Computed values

We ran RPBE//r²SCAN+rVV10 on the removal of one surface atom as NiI2(g) on initially bare NiSi(010) surface (Pnma, shortest axis b) at an adsorbed I coverage of 3.5 nm⁻² (surface unit cell of 1.13 nm²) (remark: not checked against measurements; a rebuilt layer, which a real surface needn't reach; an upper bound; the starting surface has a lower form) and found that its minimum removal energy over the sites sampled, any ligands coming from the surface is 3.48 eV.

We ran RPBE//rev-vdW-DF2 on MoI2* → MoI* + I* on Mo(111) and found that its barrier height from the adsorbed reactant to the transition state is 0.40 eV.

We ran rev-vdW-DF2 on adsorbed AlCl on the (110) surface of tungsten (1.14 nm² surface supercell) and found that its eΦ at an adsorbate coverage of 0.9 per nm² is 5.43 eV, its mean atoms-in-molecules (Bader) net charge per adsorbate at 0.9 per square nanometre is 0.53 e, its eΦ at an adsorbate coverage of 7.0 per nm² is 5.26 eV, its mean atoms-in-molecules (Bader) net charge per adsorbate at 7.0 per square nanometre is 0.53 e, its eΦ at an adsorbate coverage of 8.8 per nm² is 5.09 eV and its mean atoms-in-molecules (Bader) net charge per adsorbate at 8.8 per square nanometre is 0.53 e.

When V_N-H_i in wurtzite AlN (charge +1, spin 1/2, about C1 symmetry, nucleus: Al with 3 N at 1.85 to 1.89 Å, 3.17 Å from the atom with the most spin) is calculated with PBEsol on HSE06 geometries (remark: this charge is never the stable one; the isotropic part lacks core polarization), the ²⁷Al Fermi contact coupling A_iso is 222 MHz and the ²⁷Al dipolar hyperfine coupling b (A_∥ = a_iso + 2b) is 19.5 MHz.

When the reaction Ir(EtCp)* + O* → Ir* + cyclo[C(CH2CH3)(O)CHCHCHCH]* on Ir(111) is calculated with r²SCAN+rVV10//rev-vdW-DF2 (remark: the same calculation in rev-vdW-DF2 missed its lab check; the saddle is only one stage's, and another may be higher; the barrier may be too low, as DFT didn't follow the whole path; DFT didn't follow the whole path), the E_TS − E_IS, with the reactants adsorbed separately as the initial state is 2.48 eV.

We ran r²SCAN+rVV10 on layered hexagonal GaN co-doped with 4.17 cat% Ca and 2.08 cat% Nb, held flat (cell and ions relaxed to zero stress, single Ga45Ca2NbN48 SQS cell) and found that its mean Bader charge on Ga atoms is 1.70 e, its mean Bader charge on Ca atoms is 1.42 e, its mean Bader charge on Nb atoms is 2.40 e and its mean Bader charge on N atoms is -1.70 e.

We ran transition-state theory on HSE06-D3(BJ)//r²SCAN+rVV10 on the reaction [C2H5O]* + MoCl5 → Cl* + [C2H5O]MoCl4 at a full inhibitor layer of ethanol (bound by EtOH + OH* → C2H5O* + H2O; 3.4 per nm²) on amorphous SiO2 with 4.1 OH per 100 Å² of surface (1.45 nm² surface unit cell, gas-phase pressure of 10 Pa) (remark: not checked against measurements; one patch of a glass that a learned potential made; the slab has a lower form; with estimated vibrations) and found that its Arrhenius activation energy of the surface reaction starting from the adsorbed state at 400 °C is 1.15 eV, its log10[k(400 °C)/s⁻¹] for the adsorbed precursor state reacting is 2.5, its log10 of the reverse rate constant in s⁻¹ at 400 °C is 3.3 and its log10 of the reactive sticking coefficient at 400 °C is -9.0.

When the band of the rock of SiH3 bonded to C (mixed with the motion of the slab's own bonds; skeletal bend at C bonded to four Si; the lower in wavenumber of 2 such; one mode per cell) at the reacting site after the step SiH4(g) → SiH3* + H* (at the two atoms of one dimer (bare Si and bare C)) on clean, 2×1-reconstructed (001) face of silicon (2.4 nm² supercell) is calculated with rev-vdW-DF2 (remark: not checked against measurements; the product may have lower forms), the IR intensity per cell with the field normal to the surface is 0.0 km/mol.

When the reaction GeH4(g) → GeH3* + H* (dissociative adsorption; GeH3 goes to the Ge atom and H to the Sn atom) at the two atoms of one dimer (bare Ge and bare Sn) on otherwise H-covered Ge(001)-2×1 (2.56 nm² cell) is calculated with rev-vdW-DF2//r²SCAN+rVV10 (remark: not checked against measurements), the adsorption energy before reaction, E(adsorbed) − E(separated) is -0.31 eV and the best-site reaction energy, separated reactants to product (best of the sites found) is -1.18 eV.

We ran RPBE//rev-vdW-DF2 on *H2O → *OH + *H on the Al/Rh-terminated RhAl(110) facet (remark: not checked against measurements) and found that its energy change of the surface reaction, each species adsorbed on its own is -0.38 eV.

When a C atom (in C6H5CoO; bonded to H, 2 C and Co; one of 5 alike) of reacted CoCp(CO)2 (split into C6H5CoO (on Ru) and CO (on Ru)) on bare Ru(0001) (coverage 0.99 per nm²) is calculated with r²SCAN+rVV10 (remark: other products may be lower), the C–H bond length is 1.08 angstrom, the shortest C–C bond length is 1.42 angstrom, the longest C-C bond distance is 1.43 angstrom, the C–Co bond length is 2.08 angstrom and the vertical position with respect to the top non-H surface atom prior to adsorption is 3.4 angstrom.

We ran a collision-limit estimate on ωB97M-V//PBE0-D3(BJ) on the gas-phase reaction Ti(NMe2)3(OH) → Ti(NMe2)3 + OH (remark: not checked against measurements) and found that its log10 of an upper bound on the high-pressure rate constant in s⁻¹ at 200 °C is -34.8, its log10 of an upper bound on the high-pressure rate constant in s⁻¹ at 300 °C is -25.8 and its log10 of an upper bound on the high-pressure rate constant in s⁻¹ at 400 °C is -19.4.

When the reaction HCHO* → CH2* + O* on Ni-terminated δ-Ni2Si(100) (axes b < a < c) is calculated with r²SCAN+rVV10//rev-vdW-DF2 (remark: the same calculation in rev-vdW-DF2 missed its lab check), the barrier height from the adsorbed reactant to the transition state is 0.65 eV and the E_TS relative to the gas-phase reactant is -0.65 eV.

When an O atom (in CO; bonded to C) of reacted CO2 (split into O (on Al and Ni) and CO (on Ni)) on pristine NiAl (110) facet (coverage 1.08 × 10¹⁴ cm⁻²) is calculated with RPBE ΔSCF on r²SCAN+rVV10 geometries (remark: its lab check passed, but had no case like this; other products may be lower), the BE(O 1s) relative to the Fermi edge with single-line experimental calibration is 532.39 eV.

When an O atom (bonded to 1 In, 2 Ga and 1 Zn; to 1 In, 1 Ga and 1 Zn without the defect; 3.60 Å from the defect) at an O vacancy holding one H (charge -1; as H on metal; the missing O was bonded to 1 In, 1 Ga and 2 Zn; nearest metals Zn at 1.6 Å, Zn at 1.9 Å, Ga at 2.2 Å, In at 2.6 Å and Ga at 3.0 Å) in amorphous InGaZnO4 quenched at 3 K/ps is calculated with r2SCAN (remark: such values missed their lab check; a learned potential made the glass; metals trap two of the electrons, and in HSE06 such forms are almost never as stable as charge +1), the oxygen-17 quadrupolar coupling C_Q is -2.13 MHz and the electric-field-gradient (EFG) asymmetry η is 0.47.

We ran rev-vdW-DF2//r²SCAN+rVV10 on the reaction HfH3* + F* → Hf vacancy + HfH3F(g) at a top Hf atom (originally bonded to 6 F) on amorphous HfF4 (surface unit cell of 1.39 nm²) (remark: not checked against measurements; includes a rearrangement of the surface; one site of one small amorphous model) and found that its E_des of the etch product is 3.28 eV.

When gaseous SiHFCl (name: chlorofluorosilyl radical) is calculated with r²SCAN-D4//ωB97X-D3(BJ), the AIE is 8.18 eV.

We ran r2SCAN on a Ga atom (neighbours O at 1.84, 1.86 and 1.89 Å; H at 1.52 Å; nearest metal In at 3.05 Å; 1.52 Å from the defect) at an O vacancy holding one H (charge -1; as H on metal; the missing O was bonded to 2 In and 2 Ga; nearest metals In at 1.5 Å, Zn at 1.7 Å, In at 2.3 Å, Ga at 2.8 Å and Ga at 3.7 Å) in amorphous indium gallium zinc oxide with an atomic ratio of In:Ga:Zn = 4:2:3 (remark: not checked against measurements; a learned potential made the glass; metals trap two of the electrons, and in HSE06 such forms are almost never as stable as charge +1; without the cell's charged background, about 0.2 eV higher per unit of positive charge; with the core hole its sign may differ) and found that its initial-state chemical shift of the Ga 1s binding energy from its mean in the defect-free film is 0.07 eV and its change in the atom's initial-state Ga 1s binding energy on introducing the defect is -0.20 eV.

When Ni_i in monoclinic HfO2 (P21/c, #14) (charge +1, spin 1/2, about Ci symmetry, nucleus: Hf with 7 O at 2.05 to 2.22 Å, 2.93 Å from the atom with the most spin, mean of 2 alike) is calculated with HSE06 (remark: hardly checked against measurements for such a metal; the isotropic part lacks core polarization), the isotropic component of the ¹⁷⁷Hf hyperfine tensor is -1.66 MHz and the axial hyperfine constant b of hafnium-177 with A∥ = a + 2b is -0.05 MHz.

We ran r2SCAN on an O atom (bonded to 3 In and 1 Ga; 3.22 Å from the defect) at interstitial H (charge -1; as a hydroxyl; nearest metals Ga at 2.5 Å, Zn at 2.7 Å, In at 2.7 Å, Zn at 3.1 Å and In at 3.2 Å) in amorphous indium gallium zinc oxide with an atomic ratio of In:Ga:Zn = 4:1:1 (remark: not checked against measurements; a learned potential made the glass; it may ionize in a larger cell; metals trap two of the electrons, and in HSE06 such forms are almost never as stable as charge +1; without the cell's charged background, about 0.2 eV higher per unit of positive charge; with the core hole its sign may differ) and found that its initial-state chemical shift of the O 1s binding energy from its mean in the defect-free film is 0.09 eV and its change in the atom's initial-state O 1s binding energy on introducing the defect is 0.06 eV.

We ran r²SCAN+rVV10 on Y,Ta:HfO2, orthorhombic Pbcn, 12.5% Y + 12.5% Ta on cation sites (cell and ions relaxed to zero stress, single Hf24Y4Ta4O64 SQS cell) and found that its effective coordination number of Y is 5.8, its mean bond distance of Y to its bonded neighbours is 2.220 angstrom, its effective coordination number of Hf is 5.8, its mean bond distance of Hf to its bonded neighbours is 2.081 angstrom, its effective coordination number of Ta is 5.6 and its mean bond distance of Ta to its bonded neighbours is 1.982 angstrom.

When the Li + Bi system (two neutral atoms in free space) (lowest electronic state found, interaction energy divided by the bare nuclear Coulomb repulsion) is calculated with scalar-relativistic r²SCAN (remark: not checked against measurements; lacks spin-orbit coupling, which matters here), the screening function at an interatomic distance of 1.3 Å is 0.00499, the screening function at an interatomic distance of 1.4 Å is 0.00380, the screening function at an interatomic distance of 1.5 Å is 0.00292, the screening function at an interatomic distance of 1.6 Å is 0.00212, the screening function at an interatomic distance of 1.8 Å is 0.000930 and the screening function at an interatomic distance of 2 Å is 0.000153.

We ran PBE0-D3(BJ)//ωB97X-D3(BJ) on gaseous Rh(CO)(PH3)⁺ (singlet, cation of: carbonyl(phosphine)rhodium) (remark: a ground state's spin is unsure) and found that its S–T gap E_triplet − E_singlet (without ZPVE) is 0.21 eV.

When a Cl atom (bonded to Al) of intact adsorbed AlMeCl2 on clean (111) surface of rhodium (coverage 1.01 × 10¹⁴ cm⁻²) is calculated with RPBE ΔSCF on r²SCAN+rVV10 geometries (remark: its lab check passed, but had no case like this), the BE(Cl 2p3/2) relative to the Fermi edge with single-line experimental calibration is 198.37 eV.